TiV8Mo3 (space group P3m1), point defect Nb_V (site 1 of 4), sublattice concentration 1/24 / DFT (r2SCAN) / cell length a: 4.990 Å / unit cell dimension c: 8.012 Å / average of the 6 shortest interatomic distances from the doping site: 2.551 Å / relative change in volume per atom: 1.032 %